## As<sub>4</sub>Ga<sub>2</sub>In<sub>3</sub>Sb in R3m, rhombohedral, at 1.5 GPa
PBEsol results
lowest optical phonon frequency at Γ (imaginary shown as negative): 25.42 cm^-1

## BGe2P in I-42d
PBEsol results
CBM effective mass: 0.30 m_e

## C<sub>2</sub>NbTa<sub>2</sub> in C2/c, monoclinic
PET-OMat-S (machine-learned potential) results
remark: without LO-TO splitting
highest Γ-point phonon frequency: 692 cm^-1

## HfMoZrCN2 in Cmcm
optB86b-vdW results
DOS within ~0.4 eV of E<sub>F</sub>: 0.544 states/eV per atom

## MgRh2NiC in P4/mmm, -1.6% biaxial strain in the (110) plane
MACE-MPA-0 (machine-learned potential) results
lowest optical phonon frequency at Γ (imaginary shown as negative): 69.44 cm^-1

## CdCl<sub>6</sub>InRb in P312, trigonal
SevenNet-l3i5 (machine-learned potential) results
C<sub>44</sub>: 4.19 GPa
Poisson's ratio ν<sub>H</sub> in the Hill approximation: 0.364
longitudinal sound velocity v<sub>l</sub> (polycrystalline): 2.597 km/s
transverse wave speed c<sub>T</sub> in a polycrystalline solid: 1.202 km/s
elastic-constant Debye temperature T<sub>D</sub>: 126.4 K

## V3S2 in I4/mmm
r2SCAN+rVV10 results
remark: without LO-TO splitting
highest Γ-point phonon frequency: 413 cm^-1

## Ba2CuAu in P63/mmc, +1.5% uniaxial strain along [1-100]
HSE06 results
average volume per atom: 39.5 Å³/atom